formula  symmetry  case  functional  remark  result
Rh1 Ta1 Te4  Pmn2₁  r²SCAN geometry, a < b < c setting  r²SCAN + SOC + Boltzmann transport with a constant mean free path  not checked against measurements; without dispersion, so weakly bound layers or chains may lie too far apart; its Fermi surface is small, so slight doping could change this greatly  transverse orbital magnetoresistance Δρ/ρ at Bλ = 100 T nm (averaged over three axes) 5.2 %; transverse orbital magnetoresistance Δρ/ρ at Bλ = 1000 T nm (averaged over three axes) 160 %; relative resistivity change from orbital motion in a longitudinal magnetic field, averaged over three axes at Bℓ = 100 T nm 1.2 %; relative resistivity change from orbital motion in a longitudinal magnetic field, averaged over three axes at Bℓ = 1000 T nm 8.0 %
(0001) face of bare cobalt  -  ordered monolayer of the phosphonic acid C11H23O3P (R-PO(OH)2 → RPO3H* + ½ H2, R = undec-10-enyl), 3.17 molecules/nm², 1 per cell  rev-vdW-DF2  this kind of calculation missed its lab check  monolayer thickness (top atom of the uncoated surface to top atom of the molecules, excluding H) 10.5 angstrom
monoclinic zirconium oxide  -  Sr at the Zr position  r²SCAN with HSE06 band edges + a polaron self-interaction correction  a charge may not be stable; such peaks were too low in GaN  PL band maximum ħω_max for radiative capture of a CBM electron in charge state -1 2.63 eV
amorphous InGaZnO₄ quenched at 3 K/ps  -  O atom (bonded to 1 In, 1 Ga and 1 Zn at 1.83 to 2.10 Å), melt-quench model no. 7, without defects  r2SCAN meta-GGA  such values missed their lab check; a learned potential made the glass  ¹⁷O QCC (C_Q) 4.83 MHz; electric field gradient asymmetry parameter 0.27